DFT results

formula; case; theory; remark; ΔE_rxn (separated reactants → separated products) [eV]; ΔE_rxn (separated reactants → separated products, most favourable site found) [eV]; energy of reaction from the isolated reactants to the adsorbed products, without desorption [eV]
beta-Si3N4 (0001) surface bearing 6.0 NH2 and 6.0 NH per nm²; etch step (*N)2(*NH)Si(NH2) + HF(g) + NH3(g) → (*N)(*NH)SiF(NH2) + *NH + NH3(g) (HF breaking the Si-N back bond (to *N), with NH3 as the proton's relay), cell area 1.50 nm²; ωB97M-V//r2SCAN+rVV10; not checked against measurements; 0.64; -0.28; 0.33